{"compound": "Ti2GaGe3", "space_group": "Amm2", "method": "r²SCAN", "shortest Ga–Ge distance [angstrom]": 2.59, "Ge–Ge nearest-neighbor distance [angstrom]": 2.59, "shortest Ti–Ge distance [angstrom]": 2.64}
{"compound": "Sc4Pt3", "space_group": "R-3m", "method": "r²SCAN", "shortest Sc–Pt distance [angstrom]": 2.76}
{"compound": "Cl5 K1 Pu1", "space_group": "C2/c", "method": "r²SCAN+U", "shortest Pu–Cl distance [angstrom]": 2.54, "shortest K–Cl distance [angstrom]": 3.15}
{"compound": "Ce2 Cs2 S6 Y1", "space_group": "C2/m", "method": "r²SCAN+rVV10", "shortest Y–S distance [angstrom]": 2.75, "shortest Ce–S distance [angstrom]": 2.78, "shortest Cs–S distance [angstrom]": 3.51}
{"compound": "FeRh3", "space_group": "P63/mmc", "method": "r²SCAN", "shortest Fe–Rh distance [angstrom]": 2.65}
{"compound": "Cl6 Rb1 Sc1 Sr1", "space_group": "P-31c", "method": "r²SCAN+rVV10", "shortest Sc–Cl distance [angstrom]": 2.50, "shortest Sr–Cl distance [angstrom]": 2.88, "shortest Rb–Cl distance [angstrom]": 3.23}
{"compound": "Br5 Cu1 Fe1 K1", "space_group": "P1", "method": "r²SCAN+U+rVV10", "shortest Fe–Br distance [angstrom]": 2.40, "shortest Cu–Br distance [angstrom]": 2.42, "shortest K–Br distance [angstrom]": 3.28}
{"compound": "CsK2CaBr5", "space_group": "Immm", "method": "r²SCAN+rVV10", "shortest Ca–Br distance [angstrom]": 2.73, "shortest K–Br distance [angstrom]": 3.21, "shortest Cs–Br distance [angstrom]": 3.95}
{"compound": "Mn1 O6 Sb2 Se1", "space_group": "C2/c", "method": "r²SCAN+U", "shortest O–Se distance [angstrom]": 1.68, "shortest Sb–O distance [angstrom]": 2.01, "shortest Mn–O distance [angstrom]": 2.05}
{"compound": "O19 P2 W5", "space_group": "P2_1", "method": "r²SCAN+U", "shortest P–O distance [angstrom]": 1.52, "shortest W–O distance [angstrom]": 1.81}
{"compound": "ordered RbBr0.2Cl0.8", "space_group": "C2/m", "method": "r²SCAN+rVV10", "shortest Rb–Cl distance [angstrom]": 3.26, "shortest Rb–Br distance [angstrom]": 3.37}
{"compound": "Cu1 Fe1 La1 Mg1 O6", "space_group": "Pc", "method": "r²SCAN+U", "shortest Fe–O distance [angstrom]": 1.81, "shortest Cu–O distance [angstrom]": 1.82, "shortest Mg–O distance [angstrom]": 2.07, "shortest La–O distance [angstrom]": 2.32}
{"compound": "Ca1 H4 Ni1", "space_group": "Cmcm", "method": "r²SCAN", "shortest Ni–H distance [angstrom]": 1.58, "shortest Ca–H distance [angstrom]": 2.27}
{"compound": "CsCuInP6O18", "space_group": "P-1", "method": "r²SCAN", "shortest P–O distance [angstrom]": 1.47, "shortest Cu–O distance [angstrom]": 1.94, "shortest In–O distance [angstrom]": 2.14, "shortest Cs–O distance [angstrom]": 2.99}
{"compound": "Al1 Ca1 Cu1", "space_group": "Pnma", "method": "r²SCAN", "shortest Cu–Al distance [angstrom]": 2.50, "shortest Ca–Cu distance [angstrom]": 2.95}
{"compound": "Cl3 Ga1 Pb1", "space_group": "C2/m", "method": "r²SCAN+rVV10", "shortest Ga–Cl distance [angstrom]": 2.74, "shortest Pb–Cl distance [angstrom]": 2.90}
{"compound": "Al4 O3 Zr9", "space_group": "P6_3/mmc", "method": "r²SCAN", "shortest Zr–O distance [angstrom]": 2.24, "Al–Al nearest-neighbor distance [angstrom]": 2.70}
{"compound": "Cu1 O8 S2 Sn1", "space_group": "P-1", "method": "r²SCAN", "shortest S–O distance [angstrom]": 1.47, "shortest Cu–O distance [angstrom]": 1.97, "shortest Sn–O distance [angstrom]": 2.71}
{"compound": "Ga6 Rh1 Ru5", "space_group": "Immm", "method": "r²SCAN", "shortest Ru–Ga distance [angstrom]": 2.58, "shortest Rh–Ga distance [angstrom]": 2.61}
{"compound": "F6 Nb1 Rb3", "space_group": "P-1", "method": "r²SCAN", "shortest Nb–F distance [angstrom]": 2.07, "shortest Rb–F distance [angstrom]": 2.69}
{"compound": "AgScSnTe3", "space_group": "P21/m", "method": "r²SCAN+rVV10", "shortest Ag–Te distance [angstrom]": 2.76, "shortest Sc–Te distance [angstrom]": 2.94, "shortest Sn–Te distance [angstrom]": 3.21}
{"compound": "C16H8F4I2N4", "space_group": "P-1", "method": "r²SCAN+rVV10", "shortest C–H distance [angstrom]": 1.08, "N–N nearest-neighbor distance [angstrom]": 1.26, "shortest C–N distance [angstrom]": 1.33, "shortest C–F distance [angstrom]": 1.34, "C–C nearest-neighbor distance [angstrom]": 1.38, "shortest C–I distance [angstrom]": 2.11}
{"compound": "TaNi5Al4", "space_group": "P4/mmm", "method": "r²SCAN", "shortest Ni–Al distance [angstrom]": 2.45, "shortest Ta–Ni distance [angstrom]": 2.70}
{"compound": "Cu2 Pd3 Pt1", "space_group": "Cmmm", "method": "r²SCAN", "shortest Pd–Cu distance [angstrom]": 2.66, "shortest Pd–Pt distance [angstrom]": 2.69}
{"compound": "I6 Na1 Ti1 Tl2", "space_group": "P1", "method": "r²SCAN+U+rVV10", "shortest Ti–I distance [angstrom]": 2.81, "shortest Na–I distance [angstrom]": 3.08, "shortest Tl–I distance [angstrom]": 3.45}
{"compound": "MnIr3", "space_group": "Pmm2", "method": "r²SCAN", "Ir–Ir nearest-neighbor distance [angstrom]": 2.68, "shortest Mn–Ir distance [angstrom]": 2.68}
{"compound": "Ac2 K3 O6 Sr1", "space_group": "C2/m", "method": "r²SCAN", "shortest Ac–O distance [angstrom]": 2.45, "shortest Sr–O distance [angstrom]": 2.53, "shortest K–O distance [angstrom]": 2.80}
{"compound": "Ba4 Gd1 Mn3 O12", "space_group": "R-3m", "method": "r²SCAN+U", "shortest Mn–O distance [angstrom]": 1.83, "shortest Gd–O distance [angstrom]": 2.22, "shortest Ba–O distance [angstrom]": 2.83}
{"compound": "ScFe2Ge2", "space_group": "Pbcm", "method": "r²SCAN", "shortest Fe–Ge distance [angstrom]": 2.32, "shortest Sc–Ge distance [angstrom]": 2.84}
{"compound": "Mn1 Ni1 Se4", "space_group": "P2/m", "method": "r²SCAN+rVV10", "shortest Ni–Se distance [angstrom]": 2.39, "shortest Mn–Se distance [angstrom]": 2.45}
{"compound": "La4 Ni1 Zn3", "space_group": "P4/mmm", "method": "r²SCAN", "shortest La–Ni distance [angstrom]": 3.10, "shortest La–Zn distance [angstrom]": 3.22}
{"compound": "Al1 Mn6 V5", "space_group": "Immm", "method": "r²SCAN", "shortest V–Mn distance [angstrom]": 2.55, "shortest Mn–Al distance [angstrom]": 2.61}